First-principles data

The point defect Sn_S⁰ in Pb3SnSSe3 (Amm2) (32-atom cell, from the pure elements) was studied in SCAN+rVV10 (remark: doubtful: it includes the strain energy of another functional's geometry), where its ΔEf equals 2.3 eV. Within PBEsol, the point defect V_Pd⁰ (next to 2 Nb, 8 Pd and 2 Sn) in NbPd6Sn (P4/mmm) (32-atom cell, from the pure elements) is found to have a ΔEf of 1.9 eV. The point defect C_i⁰ in Y2PtGa8 (P4/mmm) (44-atom cell, from the pure elements) was studied in r2SCAN (remark: doubtful), where its ΔEf equals 1.6 eV. The point defect Li_i⁰ in TiSn2Pt2Se10 (P3m1) (45-atom cell, from the pure elements) was studied in r2SCAN (remark: doubtful: it includes the strain energy of another functional's geometry), where its ΔEf equals -1.5 eV. Within LDA, the point defect V_Sn⁰ (site 2 of 2) in Zr2TiSn2Se10 (P3m1) (45-atom cell, from the pure elements) (remark: doubtful: it includes the strain energy of another functional's geometry) is found to have a ΔEf of 2.8 eV. Within LDA, a neutral As vacancy in ThAsS (P4/nmm) (24-atom cell, from the pure elements) (remark: doubtful: it includes the strain energy of another functional's geometry) is found to have a ΔEf of 1.8 eV. The point defect V_Sn⁰ in Mg3Ag3Sn (P6_3/m) (28-atom cell, from the pure elements) was studied in r2SCAN, where its ΔEf equals 1.2 eV. Within r2SCAN+D3(BJ), the point defect V_Sr⁰ in Sr2Au4ZnSi3 (P-4m2) (30-atom cell, from the pure elements) is found to have a ΔEf of 3.9 eV. The point defect Ga_Al⁰ (site 5 of 5) in ordered Ga0.125Al0.875N (Amm2) (64-atom cell, from the pure elements) was studied in vdW-DF (remark: doubtful: it includes the strain energy of another functional's geometry), where its ΔEf equals 3.0 eV. Within r2SCAN+SOC, the point defect I_Cl⁰ in Cs2PdI2Cl4 (I4/mmm) (36-atom cell, from the pure elements) (remark: doubtful: it includes the strain energy of another functional's geometry) is found to have a ΔEf of 0.8 eV. The point defect V_N⁰ in Hf4ZnAlN2 (P-6m2) (32-atom cell, from the pure elements) was studied in r2SCAN (remark: doubtful), where its ΔEf equals 4.7 eV. The point defect V_B⁰ in HZn2BO4 (P2_1) (32-atom cell, from the pure elements) was studied in r2SCAN, where its ΔEf equals 10.3 eV. Within HSE06, the point defect V_Ga⁰ (site 4 of 5) in InGa5P2As4 (Cm) (36-atom cell, from the pure elements) (remark: doubtful: it includes the strain energy of another functional's geometry) is found to have a ΔEf of 4.5 eV. Within PET-OMAD-S (machine-learned potential), the point defect H_i⁰ in Hf4PdCu (P4/mmm) (54-atom cell, from the pure elements) is found to have a ΔEf of -0.6 eV. Within HSE06, the point defect V_Hf⁰ in ordered Hf0.5Zr0.5N (Pmmn) (32-atom cell, from the pure elements) (remark: doubtful: it includes the strain energy of another functional's geometry) is found to have a ΔEf of 4.3 eV. A neutral Ge vacancy in CuGe (P63/mmc) (32-atom cell, Ge-rich) was studied in HSE06 (remark: doubtful: it includes the strain energy of another functional's geometry), where its ΔEf equals 0.8 eV. Within r2SCAN+D4, the point defect V_H⁰ in H2ZnSO5 (C2/c) (36-atom cell, from the pure elements) (remark: doubtful: it includes the strain energy of another functional's geometry) is found to have a ΔEf of 3.3 eV. The point defect Ti_Co⁰ (site 2 of 4) in TiWCo8Al2 (P3m1) (36-atom cell, from the pure elements) was studied in MACE-MPA-0 (machine-learned potential), where its ΔEf equals -0.1 eV. Within PBEsol, the point defect Au_Ag⁰ in Au2AgTe4 (C2/c) (28-atom cell, from the pure elements) is found to have a ΔEf of -0.1 eV. Within r2SCAN, a neutral Sn vacancy in ZrSnTe4 (Imma) (24-atom cell, from the pure elements) is found to have a ΔEf of 1.9 eV. The point defect V_Mn⁰ in L12 MnPd3 (Pm-3m) (32-atom cell, Mn-rich) was studied in HSE06 (remark: doubtful: it includes the strain energy of another functional's geometry), where its ΔEf equals 3.0 eV. Within PBEsol, the point defect V_O⁰ (site 4 of 7) in BaCuP2O7 (P-1) (44-atom cell, from the pure elements) is found to have a ΔEf of 4.0 eV. A neutral Sr vacancy in Sr2Au4InGa3 (P-4m2) (30-atom cell, from the pure elements) was studied in r2SCAN, where its ΔEf equals 3.5 eV. Within LDA, a neutral In-on-Au antisite in NiAuIn4 (P4/mmm) (24-atom cell, from the pure elements) (remark: doubtful: it includes the strain energy of another functional's geometry) is found to have a ΔEf of 0.9 eV.